First-principles data

When an In atom (bonded to 5 O; to 6 O without the defect; 3.77 Å from the defect) at interstitial H (charge -1; as H on metal; nearest metals Zn at 1.6 Å, Ga at 1.8 Å, Ga at 2.7 Å, In at 3.1 Å and Ga at 3.3 Å) in am-InGaZnO4 is calculated with HSE06 on r²SCAN geometries (remark: such values missed their lab check, which had only other elements; a learned potential made the glass; usually not the lowest form at this charge), the nuclear quadrupole interaction constant C_Q(¹¹⁵In) is 174 MHz.